compound, symmetry, system, functional, remark, work function φ [eV]
V₂W, P3̄m1, "(101̄0) surface plane, thickness t = 3.7 Å", DFT-LDA, -, 4.49
Ru₄Co, -, "(0001) surface slab, ~11 Å slab cut parallel to {111} of the cubic parent structure, with Cu occupying the outermost Ru sites", PBEsol+SOC, -, 4.90
Ti7Ni3, P63mc, "(10-10) surface, 13.5 Å film", r2SCAN+rVV10, -, 3.43
CoNi₂Zn, R3̄m, "(112̄0) surface plane, thickness t = 7.5 Å", r2SCAN meta-GGA, -, 4.22
NbW₄, C2/m, "(100) surface plane, thickness t = 19.4 Å", HSE06 hybrid DFT, -, 4.40
Ni₅Cu, P4/mmm, "(110) surface plane, thickness t = 6.9 Å", r2SCAN meta-GGA, -, 4.85
Ru₂CoAl₂, I4/mmm, "(001) surface plane, thickness t = 14.0 Å", HISS, doubtful, 3.30
Mg₂RhSi, P6₃/mmc, "(101̄0) surface plane, thickness t = 10.8 Å", DFT-LDA, -, 3.88
Mg₆La₂Ge₃, -, "(101̄0) surface slab, ~7 Å thick, indexed on the ordered crystal's axes, outermost Ge replaced by Si", DFT-LDA, -, 3.96
RuRhPtAl₃, Amm2, "(010) surface plane, thickness t = 4.2 Å", r2SCAN meta-GGA, -, 4.87
TiSn₂Se₆, C2/m, "atomically thin sheet, 2L", DFT-LDA, -, 5.87
Au₂AgAl, P4/mmm, "(110) surface plane, thickness t = 8.7 Å", SOGGA, -, 4.65
Sc₄Ag₂ZnGa, R3̄m, "(112̄0) surface plane, thickness t = 7.1 Å", r2SCAN meta-GGA, -, 3.90
Pt₄Pd₄Bi, I4/mmm, "(100) surface plane, thickness t = 8.5 Å", HISS, -, 4.90
YScGa, Pnma, "(100) surface plane, thickness t = 7.6 Å", DFT (PBEsol), -, 3.92
IrRhZn₄Si₂, -, "(112̄0) surface slab, about 8 Å thick, with platinum in place of the outermost iridium", r2SCAN meta-GGA, -, 4.73
LiMgPtSb, F4̄3m, "(110) surface plane, thickness t = 6.9 Å", rMS-RPBEl, -, 2.33
Ti₂MoC₃, Pnma, "(001) surface plane, thickness t = 4.6 Å", r2SCAN meta-GGA, -, 4.17
SrPt₂GaAl, I4̄m2, "(100) surface plane, thickness t = 6.3 Å", TM, -, 3.67
Pd8Au3, -, "(100) film, about 8 Å thick ({510} on the underlying cubic axes), with Ni for the outermost Pd", DFT (PBEsol), -, 5.09
Ir₆Zn₅Ge, Cmmm, "(010) surface plane, thickness t = 6.4 Å", HSE06 hybrid DFT, -, 4.93
BaScSn, P4/nmm, "(100) surface, 9.9 Å film", r2SCAN meta-GGA, -, 2.94
VNi, P4/mmm, "(110) surface plane, thickness t = 5.3 Å", DFT-LDA, -, 4.60
SrNiCu2, R-3m, "(10-10) surface, 3.6 Å film", r2SCAN+rVV10, -, 4.10
Y₆RuRh₅, Cmmm, "(010) surface plane, thickness t = 7.2 Å", r2SCAN meta-GGA, -, 3.80
TaCu₅, P4/mmm, "(110) surface plane, thickness t = 3.8 Å", r2SCAN meta-GGA, -, 4.42
CaCu₄Zn₂, -, "(101) surface slab, thickness t ≈ 8 Å (ordered-cell indices)", HSE06 hybrid DFT, -, 4.25
titanium aluminide, Pmma, "(010) surface plane, thickness t = 13.5 Å", DFT (PBEsol), -, 4.03
NbTe₃, -, "point defect Ta_Nb in a sheet, substitution level 1/8", r2SCAN meta-GGA, -, 4.94
LaYBi, I4/mmm, "(001) surface plane, thickness t = 8.9 Å", r2SCAN meta-GGA, -, 2.63
MgCu₅, -, "(110) surface slab, ~10 Å slab cut parallel to {311} of the cubic parent structure, with Pd occupying the outermost Cu sites", HSE06 hybrid DFT, -, 4.51
Ca4PdAu2Ag, R-3m, "(11-20) surface, 12.6 Å film", optPBE-vdW, -, 3.12